Computed values

P_i diffusion in IrO2 (P42/mnm, No. 136) was studied in r2SCAN meta-GGA (remark: not checked against measurements; reaching this path from the most stable site may cost more), where its E_m along [001] (no ZPE) equals 2.45 eV and its E_m along [001] (with ZPE) equals 2.37 eV.
The bound Br–vacancy pair, with the vacancy on the Ir site, in IrSi (Pnma, No. 62) (Br coordinated by 6 Si and 1 Ir) was studied in RPBE on rescaled r2SCAN geometries (remark: not checked against measurements; the lowest interstitial has a host atom off its site, which may take a high barrier to reach; the small cell strains the interstitial, raising its energy), where its E_b of interstitial Br to the vacancy (no ZPE, E_b > 0 for attraction) equals 3.18 eV and its trapping energy of interstitial bromine at the vacancy (positive if trapping is favourable, including r2SCAN zero-point energy) equals 3.18 eV.